Calculated properties

r²SCAN ΔSCF on r²SCAN+rVV10 geometries run on clean (010)-oriented NiSi surface (Pnma convention, b shorter than a and c), surface Ni atom (bonded to H and 4 Si, and to Si of the adsorbate; 0.2 Å above the adsorbate-free surface's top heavy atom) beside intact adsorbed SiH3(NiPr2), surface concentration Γ = 0.89 nm⁻² (remark: its lab check passed, but had no case like this; the thin slab distorts; the surface is metastable, as it has a lower form) finished: Ni 2p3/2 binding energy shift relative to the substrate peak = 0.11 eV, Ni 2p3/2 CLS in the initial-state approximation, relative to the substrate peak = 0.00 eV, ΔBE_final(Ni 2p3/2) vs. substrate peak = 0.11 eV